First-principles data

With DFT-r2SCAN, we obtain for Al3Sc(111) / TaN(0001) (WC type, N-terminated) coincidence interface containing interstitial C (most stable interstitial site, one solute atom per 0.87 nm², matched at 1:4 surface cells, rotated by 0°, TaN strained by -1.6% and -1.6%) (remark: not checked against measurements; an idealized interface, with no sites tried inside the TaN) a segregation energy from the Al3Sc lattice interior, interstitial reference site (negative = stable segregation) of -0.09 eV.